polar orthorhombic HfO2 (space group Pca2₁), (111) film at -2% biaxial strain, uniform polarization reversal through the tetragonal structure
functional: PBEsol
remark: not checked against measurements
ferroelectric switching energy barrier: 64.6 meV per formula unit
P_s = ΔP/2 along the c axis: 58.3 μC/cm2

defective WZ Ga0.75Sc0.25N ([V_cation] = 2.08% of cation sites, [V_N] = 2.08% of N sites, mutually compensating), stress-free, one quasi-random Ga35Sc12N47 cell, uniform polarization reversal through the layered hexagonal structure
functional: LDA
remark: not checked against measurements
ferroelectric switching energy barrier: 231.5 meV per formula unit
energy of the switched state referenced to the as-built state, dopants staying on the same sites: 6.6 meV per formula unit